At the r²SCAN level, substitutional C on the Si site at the Si-core 90° Shockley partial in the basal plane of SiC (P6_3mc, no. 186) (4H polytype, Burgers vector 1/3⟨1-100⟩, line along ⟨11-20⟩, glide plane (0001), core structure: glide set, with the single-period reconstruction, one defect per 12.3 Å of line) (remark: this method missed its lab check in Si) shows a binding energy to the dislocation (positive if they attract, charge 0) of 1.20 eV. At the HSE06 on r²SCAN geometries level, Cu interstitial at the c-type screw TD in GaN (P6_3mc, no. 186) (Burgers vector b = [0001], ξ ∥ [0001], most stable core structure found, defect spacing of 10.4 Å along the dislocation line) (remark: the same calculation in r2SCAN missed its lab check in Si) shows a binding energy to the dislocation (positive if they attract, charge +1) of 3.18 eV. At the HSE06 on r²SCAN geometries level, W_C at the 30° Shockley partial in C (Fd-3m, no. 227) (Burgers vector 1/6⟨112⟩, line along ⟨110⟩, glide plane (111), core structure: glide set, with its core atoms paired along the line, one defect per 10.1 Å of line) (remark: the same calculation in r2SCAN missed its lab check in Si) shows a binding energy to the dislocation (positive if they attract, Fermi level 0.07 eV above the valence band) of 4.25 eV and a binding energy to the dislocation (positive if they attract, Fermi level 5.13 eV above the valence band) of 8.74 eV. According to RPBE on PBEsol geometries, Rh on W's site at the 1/2⟨111⟩ 71° mixed dislocation in W (Im-3m) (Burgers vector 1/2⟨111⟩, line along ⟨111⟩, glide plane (110), one defect per 8.2 Å of line) (remark: the same calculation in r2SCAN missed its lab check) has a binding energy to the dislocation (positive if they attract) of 1.18 eV. At the r²SCAN level, Mg_Ga at the Ga core of the vacancy-type Frank partial dislocation in GaAs (F-43m, no. 216) (b = 1/3⟨111⟩, ξ = ⟨110⟩, SF plane (111), best core geometry from the search, supercell length 16.0 Å per defect along the line) (remark: this method missed its lab check in Si; includes the potential of a charged line, which depends on the cell) shows a binding energy to the dislocation (positive if they attract, Fermi level 0.09 eV above the valence band) of 0.68 eV and a binding energy to the dislocation (positive if they attract, Fermi level 0.85 eV above the valence band) of 0.68 eV. At the r²SCAN level, interstitial nickel atom at a 30° Shockley partial dislocation in Ge (Fd-3m, no. 227) (Burgers vector 1/6⟨112⟩, line along ⟨110⟩, glide plane (111), core structure: glide set, with its core atoms paired along the line, one defect per 16.1 Å of line) (remark: this method missed its lab check in Si) shows a binding energy to the dislocation (positive if they attract, Fermi level 0.09 eV above the valence band) of 0.57 eV and a binding energy to the dislocation (positive if they attract, Fermi level 0.23 eV above the valence band) of 0.57 eV. At the dielectric-dependent r²SCAN hybrid on r²SCAN geometries level, V_Sb at the Sb core of the 30° Shockley partial dislocation in AlSb (F-43m, no. 216) (Burgers vector 1/6⟨112⟩, line along ⟨110⟩, glide plane (111), core structure: glide set, with its core atoms paired along the line, one defect per 17.5 Å of line) (remark: the same calculation in r2SCAN missed its lab check in Si; includes the potential of a charged line, which depends on the cell) shows a binding energy to the dislocation (positive if they attract, charge -1) of 1.87 eV. According to RPBE on PBEsol geometries, Ta substituting for Mo at a ⟨100⟩ edge dislocation in Mo (Im-3m, no. 229) (b = ⟨100⟩, ξ ∥ ⟨011⟩, (011) glide plane, defect repeated periodically every 8.9 Å along the line) (remark: the same calculation in r2SCAN missed its lab check in other metals) has a binding energy to the dislocation (positive if they attract) of 0.23 eV. According to RPBE on PBEsol geometries, W substituting for Ta at a ⟨100⟩ edge dislocation in Ta (Im-3m, no. 229) (b = ⟨100⟩, ξ ∥ ⟨011⟩, (011) glide plane, defect repeated periodically every 9.3 Å along the line) (remark: the same calculation in r2SCAN missed its lab check) has a binding energy to the dislocation (positive if they attract) of 0.17 eV. At the r²SCAN level, interstitial Mg at the perfect 60° dislocation in Si (Fd-3m, no. 227) (Burgers vector 1/2⟨110⟩, line along ⟨110⟩, glide plane (111), core structure: glide set, with a 5/7 ring and its core atoms paired along the line, one defect per 15.4 Å of line) (remark: this method missed its lab check) shows a binding energy to the dislocation (positive if they attract, charge +2) of 1.07 eV and a binding energy to the dislocation (positive if they attract, charge +1) of 1.52 eV. According to HSE06 on r²SCAN geometries, a missing gallium atom at the antimony-terminated core of the 30° Shockley partial in GaSb (F-43m, no. 216) (Burgers vector 1/6⟨112⟩, line along ⟨110⟩, glide plane (111), core structure: glide set, with its core atoms paired along the line, one defect per 17.3 Å of line) (remark: the same calculation in r2SCAN missed its lab check in Si; includes the potential of a charged line, which depends on the cell; an electronic state is unsure) has a binding energy to the dislocation (positive if they attract, Fermi level 0.1 eV above the valence band) of 1.08 eV and a binding energy to the dislocation (positive if they attract, Fermi level 0.65 eV above the valence band) of 0.86 eV.